DFT results

At the HSE06 ΔSCF on r²SCAN geometries level, a Zn atom (neighbours O at 2.01, 2.01 and 2.08 Å; H at 1.73 Å; nearest metal Zn at 3.05 Å; 1.73 Å from the defect) at an O vacancy holding one H (charge +1; as H on metal; the missing O was bonded to 2 In and 2 Zn; nearest metals Zn at 2.0 Å, In at 2.3 Å, In at 2.3 Å, Zn at 3.0 Å and Zn at 3.1 Å) in a-In–Ga–Zn–O with cation ratio In:Ga:Zn = 2:1:3 (remark: not checked against measurements; a learned potential made the glass; without the cell's charged background, about 0.2 eV higher per unit of positive charge) shows a Zn 2p chemical shift in binding energy, referenced to the average of all Zn sites in the defect-free film of 0.59 eV.
At the HSE06-D3(BJ) on r²SCAN+rVV10 geometries level, a bilayer of SnSSe (S-Sn-Se from the bottom) on SnSSe (Se-Sn-S from the bottom) in AcB BcA stacking (anion positions in capital letters, lowest atomic plane first) (remark: not checked against measurements; sensitive to the layer spacing, which this method didn't relax) shows an energy relative to AcB CaB stacking of 125.82 meV per unit cell.